At the r²SCAN level, Be$_{3}$O$_{4}$Zn (I$\bar{4}$2m) shows a bulk modulus of 198 GPa.
According to r2SCAN+rVV10, B$_{8}$F$_{32}$GdMg$_{2}$Na (C2/m) has a volume of 11.5 Å³/atom.
According to DD-r2SCANH with spin-orbit coupling, S$_{3}$Se$_{2}$SnSr$_{4}$ (R$\bar{3}$m) has an excess of the least direct gap over the band gap by DD-r2SCANH of 0.11 eV.
According to r²SCAN, Bi$_{2}$C$_{6}$Cs$_{2}$Te$_{2}$Zr$_{9}$ (R$\bar{3}$) has a density of 6.46 g/cm³, an energy above competing phases of 68 meV/atom, a cohesive energy of 6.02 eV/atom and a states at Fermi level of 0.31 per eV per atom.
According to RPBE, Cu$_{4}$La$_{3}$Si$_{4}$(001) (Immm) has an adsorption energy of H by RPBE of -0.53 eV.
According to r2SCAN+rVV10, AsTe3 (P1) has a shear modulus of 13 GPa and a Young's modulus of 33 GPa.
According to r2SCAN+rVV10, BaGaThN3 (C2/c) has a volume of 16.3 Å³/atom.
According to r²SCAN, Zn12Sn5Si7N24 (C2) has a density of 5.75 g/cm³, an energy above competing phases of 33 meV/atom and a cohesive energy of 4.35 eV/atom.
According to r²SCAN, N$_{9}$Sc$_{4}$Tl$_{2}$Zr$_{6}$ (P$\bar{3}$m1) has a magnetic moment of 0.00 μB/atom.
At the r²SCAN level, MgO$_{4}$SeTh$_{2}$ (P4/mmm) shows a volume of 16.8 Å³/atom.
According to r2SCAN+rVV10, Cs$_{6}$In$_{37}$Li$_{6}$Sc$_{47}$Te$_{96}$ (P$\bar{3}$m1) has a formation energy of -1.07 eV/atom.
According to r²SCAN, Mg$_{5}$PbPd$_{5}$Rh(001) (P4/mmm) (remark: on (001), S next to Pb, H to Rh) has an energy of H2S's fragments side by side in r2SCAN of -0.24 eV.
At the a fit to the RPA's screening (on r2SCAN's bands) level, ZnBeS2 (I-42d) shows an inverse range of the screening of 1.32 Å⁻¹.
At the r²SCAN level, GeO$_{6}$Ta$_{2}$ (C2/c) shows a magnetic moment of 0.00 μB/atom.
According to r²SCAN, AsPtRh (P$\bar{6}$2m) has a volume of 15.0 Å³/atom.
According to r²SCAN, BeCN$_{2}$ (Cmc2$_{1}$) has a density of 2.69 g/cm³, an energy above competing phases of -86 meV/atom and a cohesive energy of 5.83 eV/atom.
At the r2SCAN+rVV10 level, Ag$_{39}$Te$_{4}$ (P$\bar{4}$2m) shows a magnetic moment of 0.00 μB/atom.
According to r²SCAN, GaGe$_{2}$Ni$_{6}$Sb (Cmcm) has a volume of 12.9 Å³/atom.
At the r²SCAN level, a (010) slab of sinhalite (AlBMgO$_{4}$) shows a surface energy of 1.50 J/m2.
According to r²SCAN, As$_{6}$KTe$_{2}$Th$_{3}$Y$_{4}$ (R$\bar{3}$m) has a magnetic moment of 0.00 μB/atom.
According to a learned potential (on structures that it relaxed and DFT didn't), SrCo2O4 (Pmmn) (ion: O, by: vacancy, directions: 1) has a migration barrier for O by vacancies along the easiest path, by a learned potential of 1.76 eV.
At the GGA-PBEsol level, AlLi$_{2}$Pd$_{2}$(001) (I4/mmm) shows a work function of 2.56 eV.
At the HSE level, Bi$_{3}$GaMo$_{2}$O$_{12}$ (P$\bar{4}$) shows a calculated band gap of 3.59 eV.
According to HSE, AlBa$_{2}$PS$_{2}$ (Pnma) has a calculated least direct gap of 2.02 eV and a density of 4.03 g/cm³.